MACE-MPA-0 (machine-learned potential) predicts that NbWAl (Fmm2, #42) has a volume of 16.4 Å³ per atom.
PBEsol predicts that RuCu8 (I4/mmm, #139) (pressure: 6 GPa) has a volume of 11.3 Å³ per atom.
r²SCAN+D3(BJ) predicts that TeSe2 (R-3m) has a volume of 27.9 Å³ per atom.
MACE-MPA-0 (machine-learned potential) gives TlErTe2 (R-3m, #166) (remark: not the ground state) a volume of 34.8 Å³ per atom.